Calculated properties

## LaY$_{5}$Ta$_{2}$O$_{14}$ [C2/m, #12]
MACE-MPA-0 (machine-learned potential) results
remark: doubtful: the cell and its end members may not have kept one structure
alloy formation enthalpy from the Cmcm parent compounds La$_{3}$TaO$_{7}$ and Y$_{3}$TaO$_{7}$: -14.17 meV/atom